Calculated properties

Calculations on Fe<sub>2</sub>Mn [Cmcm] (under biaxial strain of +1.2% in the (100) plane) with PBEsol yield a lowest ω<sub>opt</sub>(Γ) (< 0 if imaginary) of 166.1 cm-1.
Calculations on CInLuTi<sub>2</sub> [P4/mmm] with PBEsol yield a single-crystal elastic constant C33 of 279.2 GPa, a single-crystal elastic constant C44 of 75.17 GPa, a Poisson's ratio (Voigt–Reuss–Hill average) of 0.211, a longitudinal sound velocity v<sub>l</sub> (polycrystalline) of 5.701 km/s, a transverse wave speed c<sub>T</sub> in a polycrystalline solid of 3.451 km/s and an elastic Debye temperature θ<sub>D</sub> of 444.4 K.
Calculations on O<sub>12</sub>PbSr<sub>4</sub>Zr<sub>3</sub> [Im-3m] with HSE06 yield an electron band mass of 0.37 m0.
Calculations on MoW<sub>2</sub> [Cmmm] with r2SCAN (remark: without LO-TO splitting) yield a highest-frequency Γ mode without LO–TO splitting of 254 cm-1.
Calculations on caesium hexachloroantimonate [R-3] (under biaxial strain of -1.2% in the (0001) plane) with PET-OMat-S (machine-learned potential) yield an E(ε) − E(0) of 0.228 meV atom⁻¹ and an avg. in-plane stress (+ = tension) of -0.090 GPa.
With r2SCANh, we obtain for Mg4ZnO5 [R-3m] a theoretical minimum vertical band gap of 5.163 eV.
Calculations on scheelite lutetium orthoniobate [I4<sub>1</sub>/a] (under biaxial strain of +1% in the (001) plane) with r2SCAN yield a perpendicular strain ε<sub>⊥</sub> along the (001) normal of -0.626 %.
Calculations on ordered TiTe<sub>2.5</sub>Se<sub>0.5</sub> [Pm] with r2SCAN+D3(BJ) yield a formation enthalpy of -0.64 eV per atom.
Calculations on AgAuBa<sub>4</sub>Mg<sub>2</sub>Sn<sub>4</sub> [Imm2] with r2SCAN yield a volumetric mass density of 5.634 g/cm3, an average distance from each atom to its closest neighbor of 3.084 Å, a cell length a of 4.856 Å, a lattice parameter b of 19.77 Å, a c of 8.457 Å and an average distance from the Ag site to its 3 nearest neighbors of 2.826 Å.
Calculations on As<sub>2</sub>In<sub>3</sub>N [I-4m2] with LDA yield a formation enthalpy of -0.04 eV per atom.
Calculations on AlAuBa<sub>2</sub> [Amm2] with r2SCAN+SOC yield a theoretical band-gap energy of 0.00 eV.
With SevenNet-0 (machine-learned potential), we obtain for Br<sub>2</sub>HK [I4/mcm] an arithmetic mean of the Voigt and Reuss shear moduli of 3.77 GPa, an isotropic Young's modulus in the Voigt–Reuss–Hill (VRH) scheme of 9.76 GPa, a single-crystal elastic constant C11 of 16.53 GPa, a single-crystal elastic constant C12 of 11.61 GPa, a single-crystal elastic constant C13 of 2.22 GPa and a single-crystal elastic constant C33 of 11.31 GPa.
Calculations on ordered Hg<sub>0.375</sub>Zn<sub>0.625</sub>S<sub>0.625</sub>Se<sub>0.375</sub> [P3m1] (under biaxial strain of +2.4% in the (0001) plane) with r2SCAN yield a cell length a of 4.085 Å, a c of 26.25 Å, a volumetric mass density of 5.804 g/cm3, an average distance from each atom to its closest neighbor of 2.430 Å, a shortest Se–neighbor distance in the first coordination shell of 2.440 Å and a maximum distance from Se to its first-shell neighbors of 2.641 Å.
Calculations on BMgNi<sub>3</sub> [Pm-3m] with r2SCAN yield a formation enthalpy of -0.23 eV per atom.
With PBEsol, we obtain for MgCd3Zn3Se7 [R3m] an electron band mass of 0.08 m0.
With PBEsol, we obtain for ordered Mg<sub>0.75</sub>Cd<sub>0.25</sub>Te [P-43m] a volume per atom of 33.6 Å3/atom.
Calculations on PdCu7 [Fm-3m] with HISS yield an electronic density of states near the Fermi level (within about 0.2 eV) of 0.170 states/eV per atom.
With PBEsol, we obtain for Br<sub>6</sub>KPbTl [P312] (remark: doubtful) a hole effective mass (harmonic mean over directions) of 3.132 m0.
With SCAN, we obtain for MoS<sub>4</sub>Ti [Pm] an electronic density of states near the Fermi level (within about 0.4 eV) of 0.544 states/eV per atom.
Calculations on AgCoRu [I4mm] with PBEsol yield a volume per atom of 13.4 Å3/atom.
With PET-OMAD-S (machine-learned potential), we obtain for Ag2B2TeS2Se [C2] (+2.4% biaxial strain in the (001) plane) an E(ε) − E(0) of 6.273 meV atom⁻¹ and an avg. in-plane stress (+ = tension) of 2.170 GPa.
Calculations on S<sub>5</sub>Se<sub>3</sub>Sn<sub>3</sub>Zr [R3m] with HSE06 yield an electron band mass of 0.42 m0.
Calculations on As<sub>2</sub>GaIn<sub>2</sub>N [P3m1] with LDA yield an electronic density of states near the Fermi level (within about 0.2 eV) of 0.108 states/eV per atom.
With r2SCAN, we obtain for Be<sub>2</sub>Cd<sub>3</sub>STe<sub>4</sub> [Imm2] (P = 2 GPa) a maximum distance from Cd to its first-shell neighbors of 2.817 Å and a relative volume variation of -3.691 %.